Calculated properties

[r²SCAN] Mn2RuTi3 [P4/mmm, #123]: magnetisation = 0.24 T, spin polarisation at Fermi level = -65 %
[r²SCAN] AuHfPdPt [I-4m2, #119]: interband ε2 (3 eV) = 19, interband ε2 (5 eV) = 13
[r²SCAN] Co6MoV [P-6m2, #187]: quadrupole coupling size (Mo) = 1.33 MHz, highest NQR line (Mo) = 0.400 MHz
[r²SCAN] TiFe6P4 [P-6m2]: net moment = 0.0 μB per atom
[r²SCAN] PdPtTi2 [P4/mmm, #123]: permittivity at 633 nm (ε1) = -7.0, permittivity at 633 nm (ε2) = 18
[r²SCAN] WCo2RuP4 [P-6m2], 99Ru Mössbauer spectrum: isomer shift against Ru metal (Ru) = -0.43 mm/s, quadrupole coupling (Ru) = -0.27 mm/s, field gradient Vzz (Ru) = -3.54 ×10²¹ V/m², field gradient's asymmetry (Ru) = 0.00
[r²SCAN] BaAuIn5 [P4/mmm]: mean Bader basin volume (Ba) = 25.7 Å³, mean Bader basin volume (Au) = 27.1 Å³, mean Bader basin volume (In) = 27.9 Å³
[r²SCAN] MgNbNi2Sn2 [R3m, #160]: wavelength (dip in reflectance) = 410 nm, reflectance (dip in reflectance) = 45 %
[r²SCAN] Co15Cu2La2 [R-3m, #166]: quadrupole coupling size (Cu) = 13.5 MHz, highest NQR line (Cu) = 6.77 MHz
[r2SCAN+rVV10] C6H8GdNO9S [P-1, #2]: bulk over shear modulus = 2.17, longitudinal sound speed = 3.90 km/s, transverse sound speed = 2.08 km/s, mean sound speed = 2.32 km/s, Debye temperature = 315 K, minimum lattice thermal conductivity = 0.93 W/(m K)
[r²SCAN] perovskite-type BNdRh3 (remark: 4f moments left out): log moment slope with log volume = 4.71, hydrostatic bulk modulus = 185 GPa
[HSE] SbSe2 [Cm, #8]: theoretical least direct gap = 0.89 eV, theoretical band gap with spin-orbit coupling = 0.86 eV, theoretical least direct gap with spin-orbit coupling = 0.86 eV
[r²SCAN] Sc4AlSnN2 [P-6m2]: width of hyperbolic range = 0.00 eV, mean interband ε2 from 800 to 2500 nm = 28
[r²SCAN] Sr2NiCuSn4 [Amm2]: quadrupole coupling size (Cu) = 4.57 MHz, highest NQR line (Cu) = 2.49 MHz
[r²SCAN] TiTa6Rh [Amm2]: states at the Fermi level = 0.88 per eV per atom
[r2SCAN+rVV10] N2TeS2 [C2/m]: electrons per atom (filled shells, S 3p) = 4.4, band centre from the valence band top (filled shells, S 3p) = -2.44 eV